crystal, system, method, ECN of Co, average bond length lav of Co [Å], ECN of Hf, average bond length lav of Hf [Å], ECN of O, average bond length lav of O [Å]
monoclinic (P21/c) HfO2 with Co on 6.25% of the cation sites and compensating vacancies on 3.12% of the O sites, "stress-free, one quasi-random Hf30Co2O62 cell", r²SCAN+rVV10, 5.5, 2.110, 6.6, 2.118, 3.4, 2.119